HfIrCu4 (space group F-43m), Au substituting for Ir, 1 in 4
functional: LDA
density of states N(E) averaged over approximately E_F ± 0.4 eV: 0.512 states/eV per atom

ScTi₂Pt₉ (space group P4/mmm, no. 123), neutral Hᵢ defect, supercell size: 24 atoms
functional: LAK
density of states N(E) averaged over approximately E_F ± 0.4 eV: 0.303 states/eV per atom